Simulation summary

[r2SCAN meta-GGA] Si vacancy near the interface of SiO2 on 4H-SiC(11-20), 6.8 Å into the 4H-SiC from interface 2, at a site bonded to 4 C (remark: one site in one model; shallow levels aren't counted; the defect moves or rebonds away from this site): favoured charge state with the Fermi energy at the 4H-SiC VBM = 2 e, equilibrium charge state at EF = EC in 4H-SiC = -3 e